## Ge2CO2 [I-4m2]
PBE+D3 results
lowest zone-centre optic mode frequency (negative when imaginary): 168.2 cm^-1

## Ba2ZrSnO6 (barium zirconium tin oxide) [#123]
rigid-ion Morse (force field) results
lowest zone-centre optic mode frequency (negative when imaginary): 96.54 cm^-1

## LaTeF [#129]
PET-MAD-S 1.6 (machine-learned potential) results
lowest zone-centre optic mode frequency (negative when imaginary): 62.53 cm^-1

## TaVSe5 (tantalum vanadium selenide) [#107]
PET-MAD-S 1.6 (machine-learned potential) results
lowest zone-centre optic mode frequency (negative when imaginary): -49.10 cm^-1

## NiTiSb (nickel titanium antimonide) [#216]
DFT (PBEsol) results
lowest zone-centre optic mode frequency (negative when imaginary): 214.0 cm^-1

## 1T-SnSe2 [#164], ε_biax = +1% in the (0001) plane
PET-OMat-S+D3(BJ) (machine-learned potential) results
lowest zone-centre optic mode frequency (negative when imaginary): 125.6 cm^-1

## wurtzite BeO [#186], +2% uniaxial strain parallel to [11-20]
DFT (PBEsol) results
lowest zone-centre optic mode frequency (negative when imaginary): 321.9 cm^-1
orientationally averaged electronic relative permittivity εr,∞: 3.128
experiment: unstrained BeO (wurtzite, P63mc): electronic permittivity 3

## ThPt3 [Pm-3m]
DFT (PBEsol) results
lowest zone-centre optic mode frequency (negative when imaginary): 96.92 cm^-1

## SiGe [#166], -2% uniaxial strain parallel to [11-20]
GFN1-xTB (tight binding) results
lowest zone-centre optic mode frequency (negative when imaginary): 63.27 cm^-1

## ZrNbN2 (zirconium niobium nitride) [#123], +3.6% equibiaxial strain in (001), other strain components zero
MACE-MPA-0 (machine-learned potential) results
lowest zone-centre optic mode frequency (negative when imaginary): -37.78 cm^-1

## ScInGaN3 (scandium indium gallium nitride) [#156]
DFT (PBE) results
lowest zone-centre optic mode frequency (negative when imaginary): 88.26 cm^-1

## tetragonal SrC2
DFT (PBE) results
lowest zone-centre optic mode frequency (negative when imaginary): 179.6 cm^-1

## Ba2HfZrO6 (barium hafnium zirconium oxide) [#225]
DFT-LDA results
lowest zone-centre optic mode frequency (negative when imaginary): -25.42 cm^-1

## zinc-blende TaC, [001]–[110] shear strain: +2.25%
DFT (PBEsol) results
lowest zone-centre optic mode frequency (negative when imaginary): 635.7 cm^-1

## Sr2TiCrO6 (strontium titanium chromium oxide) [#123]
PET-OMat-S (machine-learned potential) results
lowest zone-centre optic mode frequency (negative when imaginary): 73.40 cm^-1

## TlAlAs2 (thallium aluminum arsenide) [#123], under 3 GPa
revPBE results
lowest zone-centre optic mode frequency (negative when imaginary): 39.68 cm^-1